Calculated properties

H-terminated Si(001)-(2×1) under +1.5% in-plane strain, reaction GeH4(g) + H* → GeH3* + H2(g) (exchange with a surface group; the molecule's Ge atom gives one of its own H atoms to the leaving group, and takes the surface's) at a surface Si atom, 2.44 nm² supercell; HSE06-D3(BJ)//r²SCAN+rVV10 (remark: not checked against measurements; a lower path may exist); energy barrier measured from the adsorbed state 2.23 eV; E_TS − E(separated reactants) 1.92 eV; E_a,rev (from adsorbed products) 2.38 eV; E_a,overall incl. desorption (largest energy increase from any state to a later one) 2.23 eV